We ran GGA-PBE on scheelite-type rubidium pertechnetate(001) surface in No. 88 (6.5 Å film) and found that its electron affinity (EA) is 3.66 eV.
When tetragonal LaO₈Si₂Ta(100) surface in No. 119 (3.4 Å film) is calculated with HSE, the electron affinity (EA) is 4.46 eV.